Q: What does DFT-HSE06 give for the Co-Au-Cu-Sn compound Co2AuCuSn4 in P-3m1, trigonal?
A: The bulk modulus K is 111 GPa.

Task: estimate the DFT-r2SCAN result for Sr3MoO6 in P21/c.
Answer: lattice parameter a 5.822 angstrom, unit-cell parameter b 6.078 angstrom, lattice parameter c 10.17 angstrom, mass per unit volume 5.112 g/cm3, mean nearest-neighbour distance 2.092 angstrom and angle between the a and c axes of the conventional cell 124.8 degrees

Task: estimate the DFT-PBEsol result for Hf6InGaN (hafnium indium gallium nitride) in F-43m, cubic.
Answer: atomic volume 18.4 Å³ per atom

Task: estimate the DFT-r2SCAN result for BeCdGeO4 in I-4, tetragonal.
Answer: E_f -2.04 eV/atom

Q: What does DFT-r2SCAN give for the Hf-Ni-Ga compound Hf6NiGa2 in P-62m, hexagonal?
A: The atomic volume is 19.1 Å³ per atom.

Q: What does vdW-DF2 give for the Cu-Sn compound Cu7Sn3 in C2/m, monoclinic (uniaxial strain ∥ [001]: +3%)?
A: The density of states within about 0.2 eV of the Fermi energy is 0.317 states/eV per atom.

Q: What does DFT-r2SCAN give for Na2InScSe4 (sodium indium scandium selenide) in I-4, tetragonal (lattice fixed to that of Na2InGaSe4)?
A: The theoretical energy gap is 2.61 eV.

Q: What does DFT (LDA) give for NbNiPt in Pma2 (remark: doubtful: it includes the strain energy of another functional's geometry)?
A: The E_f is -0.29 eV/atom.

Task: estimate the DFT-r2SCAN result for the Hf-Cu-Ga compound HfCuGa in Pnma, orthorhombic.
Answer: E_f -0.44 eV/atom

Q: What does CAM-B3LYP give for Cs2RbScF6 (cesium rubidium scandium fluoride) in Fm-3m, cubic?
A: The theoretical energy gap is 11.83 eV.

Q: What does SevenNet-0 (machine-learned potential) give for PbCd2SeTe2 in P3m1, trigonal?
A: The elastic constant C44 is 4.77 GPa, the Poisson's ratio (Voigt–Reuss–Hill average) is 0.393, the longitudinal sound velocity vl (polycrystalline) is 2.692 km s⁻¹, the aggregate shear-wave velocity VS is 1.129 km s⁻¹ and the Debye temperature from elastic wave velocities is 114.0 K.

Task: estimate the DFT-HSE06 result for a nanosheet of ZrNI (lattice fixed to that of UNI).
Answer: theoretical energy gap 2.63 eV